DFT results

Calculations on CH2N* dissociation to HCN* + H* on the CoSi2(110) surface exposing both Co and Si with harmonic transition-state theory on r2SCAN+rVV10//rev-vdW-DF2 (remark: the same calculation in rev-vdW-DF2 missed its lab check on barriers) yield a log₁₀ of the forward rate constant kf (s⁻¹) at 200 °C of 2.2, a log₁₀ of the forward rate constant kf (s⁻¹) at 300 °C of 4.1, a log₁₀ of the forward rate constant kf (s⁻¹) at 400 °C of 5.4 and a base-10 logarithm of the per-site reverse rate constant in s⁻¹ at 300 °C and unit coverages of 5.1.
Calculations on the step RhCl3* + B* → RhCl2* + BCl* on Rh(111) with a preadsorbed B coverage of 23.8 nm⁻² (1.01 nm² cell) with harmonic transition-state theory on optB88-vdW//rev-vdW-DF2 (remark: the same calculation in rev-vdW-DF2 missed its lab check on clean surfaces' barriers; the surface itself rearranges; the layer rearranges into a lower form than its reference; an adsorbed state may be short-lived; it may split as it lands; the layer has a lower arrangement that the search missed; the barrier may be too high, as the path starts above the reactants' lowest state; may be too fast, as any rise to the separated fragments isn't counted) yield a log10 of the forward rate constant in site⁻¹ s⁻¹ at 200 °C and unit coverages of -2.9, a log10 of the forward rate constant in site⁻¹ s⁻¹ at 300 °C and unit coverages of -0.2 and a log10 of the forward rate constant in site⁻¹ s⁻¹ at 400 °C and unit coverages of 1.6.